{"compound": "cubic MgPdCuSi", "space_group": "F-43m", "method": "DFT-PBEsol", "average DOS within approximately ±0.2 eV of the Fermi level [states/eV per atom]": 0.263, "mean magnitude of the group velocity on the Fermi surface [10⁵ m/s]": 9.651, "Hill-averaged shear modulus G_H [GPa]": 28.14, "Hill-averaged Young's modulus [GPa]": 78.82, "C11 [GPa]": 148.7, "C12 [GPa]": 123.6}